{"formula": "intermetallic MgYAl", "sg": "P-62m", "xc": "DFT (LDA)", "remark": "doubtful: it includes the strain energy of another functional's geometry", "energy of formation [eV/atom]": -0.33}
{"formula": "zinc silicate-V", "sg": "Imma", "case": "Si-site Nb (Nb_Si), 1 in 4", "xc": "DD-RSH-CAM", "calculated widest gap near the Fermi level [eV]": 3.095, "net spin moment of the cell [μB]": 1, "largest spin moment on one atom [μB]": 0.767, "expt.": "undoped Zn2SiO4 (willemite, R-3): band gap 5.4 eV"}
{"formula": "ordered HfS1.2Se0.8", "sg": "C2/m", "case": "isolated sheet, 1 layer", "xc": "HSE06+D3(BJ)", "calculated smallest direct gap [eV]": 1.790, "hole mass (harmonic mean over directions) [m_e]": 0.229}
{"formula": "intermetallic Rh3Ni", "sg": "Pm-3m", "case": "(1 1 1) slab, 4.3 Å film", "xc": "DFT-HSE06", "remark": "doubtful", "density of states within about 0.2 eV of the Fermi level [states/eV per atom]": 0.522}
{"formula": "RbKN4", "sg": "C2/m", "case": "(010) surface, 8.9 Å film", "xc": "r2SCAN+SOC", "work function [eV]": 1.15}
{"formula": "CrMn2Al", "sg": "P4/mmm", "xc": "DFT-r2SCAN", "remark": "doubtful", "density of states within about 0.2 eV of the Fermi level [states/eV per atom]": 1.025, "mean Fermi velocity [10⁵ m/s]": 1.886, "spin polarisation near the Fermi level [%]": -2.82, "largest spin moment on one atom [μB]": 2.425}
{"formula": "Ta4NbW11", "sg": "P-4m2", "case": "neutral Ta vacancy (next to 8 W), 32-atom cell, from the pure elements", "xc": "SevenNet-l3i5 (machine-learned potential)", "defect formation energy [eV]": 3.08}
{"formula": "Ca4AgAuCu8As6", "sg": "I-42m", "xc": "DFT-PBEsol", "density of states within about 0.4 eV of the Fermi level [states/eV per atom]": 0.301, "energy of mixing from Ca2AgCu4As3 and Ca2AuCu4As3 in the P-4m2 structure [meV/atom]": -0.064}
{"formula": "KLaSiSe4", "sg": "P2_1", "xc": "vdW-DF-cx", "calculated widest gap near the Fermi level [eV]": 2.295, "calculated gap between filled and empty levels [eV]": 2.295}
{"formula": "HfZr2S2TeSe3", "sg": "Cm", "xc": "HSE12s", "calculated band gap [eV]": 0.59}
{"formula": "Ga2SSe2", "sg": "Cm", "case": "(010) surface, 11.3 Å film", "xc": "rSCAN", "calculated band gap [eV]": 2.14}
{"formula": "Ba5Nb4O15", "sg": "P-3m1", "case": "Al substituting for Nb (3-fold site), 1 in 4", "xc": "EV93", "net spin moment of the cell [μB]": 2.008, "largest spin moment on one atom [μB]": 0.526}
{"formula": "Ti2TaMo3", "sg": "P3m1", "case": "(11-20) surface, 9.1 Å film", "xc": "HSEsol", "work function [eV]": 4.80}
{"formula": "Rh5Cu", "sg": "C2/m", "xc": "DFT-PBEsol", "lowest optical phonon at the zone centre (negative if imaginary) [cm⁻¹]": 138.6}
{"formula": "ordered Cd0.125Zn0.875O", "sg": "Pmm2", "case": "neutral Zn monovacancy (V_Zn) (site 4 of 4), 32-atom cell", "xc": "CAM-B3LYP", "remark": "doubtful", "calculated widest gap near the Fermi level [eV]": 2.362}
{"formula": "AcYTl2Se4 (actinium yttrium thallium selenide)", "sg": "P2/m", "case": "neutral Tl-on-Ac antisite (Tl_Ac), 32-atom cell", "xc": "DFT-HSE06", "calculated widest gap near the Fermi level [eV]": 1.367, "calculated gap between filled and empty levels [eV]": 0.263}
{"formula": "CaInF6 (calcium indium fluoride)", "sg": "Fm-3m", "case": "(0 0 1) slab, 8.6 Å film", "xc": "vdW-DF3-opt1", "density of states within about 0.2 eV of the Fermi level [states/eV per atom]": 2.280}
{"formula": "Ti5NbCo4", "sg": "P4/mmm", "xc": "DFT-r2SCAN", "volume [Å³/atom]": 14.2}
{"formula": "intermetallic WCr", "case": "(001) slab, about 12 Å thick, with Ta for the outermost W", "xc": "DFT-PBEsol", "work function [eV]": 4.40}
{"formula": "AlB2-type tantalum diboride", "sg": "P6/mmm", "case": "Ta-site Ca (Ca_Ta), 1 in 24", "xc": "DFT-PBEsol", "density of states within about 0.4 eV of the Fermi level [states/eV per atom]": 0.289}
{"formula": "Sn2S3Te", "sg": "C2/m", "xc": "DFT (LDA)", "remark": "doubtful: it includes the strain energy of another functional's geometry", "energy of formation [eV/atom]": -0.38}
{"formula": "intermetallic Sc4RuZn", "sg": "P4/mmm", "xc": "DFT-PBEsol", "remark": "without LO-TO splitting", "top optical phonon [cm-1]": 288}
{"formula": "Ga2SSeTe", "sg": "Cm", "case": "(0 1 0) slab, 9.7 Å film", "xc": "r2SCAN+D3(BJ)-ATM+SOC", "electron affinity [eV]": 3.76}
{"formula": "zirconium disulfide (ZrS2)", "case": "Zr-site vanadium in a sheet, 11.1% V", "xc": "DFT-r2SCAN", "height between the outermost atoms [Å]": 2.898, "mean distance from the doped site to its 6 nearest neighbours [Å]": 2.427, "change in area per atom [%]": -1.844}
{"formula": "intermetallic MgHfNi2Bi2", "sg": "I-42d", "case": "(1 1 0) slab, 4.4 Å film", "xc": "DFT-r2SCAN", "electron affinity [eV]": 3.70}
{"formula": "RbKAgP (rubidium potassium silver phosphide)", "sg": "Amm2", "case": "neutral P-on-Ag antisite (P_Ag), 32-atom cell, from the pure elements", "xc": "DFT-r2SCAN", "defect formation energy [eV]": 0.75}
{"formula": "intermetallic RhPdBi4", "sg": "P4/mmm", "xc": "DFT-PBEsol", "elastic constant C33 [GPa]": 143.8, "elastic constant C44 [GPa]": 19.86, "Poisson's ratio (Hill average)": 0.367, "longitudinal speed of sound in a polycrystal [km/s]": 3.331, "transverse speed of sound in a polycrystal [km/s]": 1.528, "elastic Debye temperature [K]": 175.4}
{"formula": "intermetallic VFePt2", "sg": "Pmmn", "xc": "MVS", "remark": "doubtful", "density of states within about 0.2 eV of the Fermi level [states/eV per atom]": 0.514, "spin polarisation near the Fermi level [%]": -15.89, "largest spin moment on one atom [μB]": 3.030}
{"formula": "TaNiSi (tantalum nickel silicide)", "sg": "R-3m", "case": "Si-site Al (Al_Si), 1 in 8", "xc": "DFT-r2SCAN", "lattice constant a [Å]": 3.883, "lattice constant c [Å]": 20.87, "mean distance from the doped site to its 4 nearest neighbours [Å]": 2.409, "change in volume per atom [%]": 0.863}
{"formula": "intermetallic ZrPdNiSn", "sg": "F-43m", "case": "Zr-site Hf (Hf_Zr), 1 in 8", "xc": "SOGGA", "remark": "doubtful: it includes the strain energy of another functional's geometry", "substitution energy [eV]": 0.06}
{"formula": "intermetallic TiPt2", "case": "(010) slab, about 8 Å thick, with Pd for the outermost Pt", "xc": "DFT-PBEsol", "mean distance to the nearest neighbour [Å]": 2.631, "height between the outermost atoms [Å]": 5.609, "distance from a replaced site to the nearest atom of the rest of the film [Å]": 2.681}
{"formula": "ordered GaP0.8As0.2", "sg": "I-4m2", "case": "(1 0 0) slab, 7.8 Å film", "xc": "DFT-PBEsol", "surface energy [J/m2]": 0.83}